Calculated properties

PET-OMat-S (machine-learned potential) run on YSc2InN4 in I-4m2 finished: formation energy = -1.31 eV/atom
MACE-MPA-0 (machine-learned potential) run on CoFePt6 in I4/mmm, No. 139 finished: shear modulus (Hill average) = 96.21 GPa, Young's modulus (Hill average) = 255.8 GPa, highest zone-centre vibration of the computed cell = 214.0 cm⁻¹, Poisson's ratio (Hill average) = 0.329, longitudinal speed of sound in a polycrystal = 4.582 km/s, transverse speed of sound in a polycrystal = 2.312 km/s
GGA-PBEsol run on NbH in I4/mmm, No. 139, -1.5% (001) biaxial strain finished: calculated band gap = 0.00 eV
rigid-ion Morse (force field) run on ordered Ba0.5Sr0.5TiO3 in Amm2, No. 38, under an applied pressure of 6 GPa finished: volume = 12.0 Å³/atom
r²SCAN run on ordered KTa0.5Nb0.5O3 in Fm-3m, No. 225 finished: calculated smallest direct gap = 2.182 eV
GGA-PBE run on HfTaAlC in P-3m1, -2.4% uniaxial strain along [0001] finished: volume = 15.4 Å³/atom
rev-vdW-DF2 run on TaSiC2 in Pmm2, No. 25 finished: density = 8.330 g/cm³, mean distance to the nearest neighbour = 1.823 Å, lattice constant a = 2.596 Å, lattice constant b = 2.892 Å, lattice constant c = 6.189 Å, mean distance from the Ta site to its 4 nearest neighbours = 2.454 Å
GGA-PBEsol run on BaPbSn2O6 in Amm2, No. 38 finished: calculated band gap = 1.04 eV